Calculated properties

DFT (r2SCAN) gives Na2BeCoO4 [Pc] an atomic volume of 11.6 A^3/atom. r2SCAN+U predicts that CrOsO4 [I4_1md] has an atomic volume of 10.4 A^3/atom. DFT-PBE predicts that Gd2CO [I4_1/amd] has an atomic volume of 16.0 A^3/atom. DFT-PBE predicts that CsPrBi2 [R-3m] has an atomic volume of 44.5 A^3/atom. DFT (r2SCAN) gives Rb3NbO2(O2)2 [P1] an atomic volume of 19.4 A^3/atom. r2SCAN+U predicts that AgPdCrF6 [F-43m] has an atomic volume of 14.6 A^3/atom. DFT (r2SCAN) predicts that U4CN3 [Pm-3m] has an atomic volume of 15.0 A^3/atom. DFT (r2SCAN) gives Tl2AgAuCl4 [Fmmm] an atomic volume of 28.2 A^3/atom.